| Crystal | Symmetry | System | Functional | net spin magnetization summed over all Be sites [electrons] | net spin magnetization summed over all Ca sites [electrons] | net spin magnetization summed over all Ga sites [electrons] | net spin magnetization summed over all N sites [electrons] |
|---|---|---|---|---|---|---|---|
| wurtzite gallium nitride | P6₃mc, no. 186 | Be–Ca complex (BeGa–CaGa), spin-1/2 center with charge -1 and roughly C1 symmetry | DD-PBE0 on HSE06 geometries | -0.01 | 0.05 | 0.00 | 0.96 |